Computed values

| compound | symmetry | functional | remark | highest zone-center phonon frequency [cm-1] |
|---|---|---|---|---|
| C5H5FIN | P21/m | PET-MAD-S 1.6+D3(BJ) (machine-learned potential) | doubtful: it relaxed to a cell whose proportions differ from the given one's by over 8%; without LO-TO splitting | 3232 |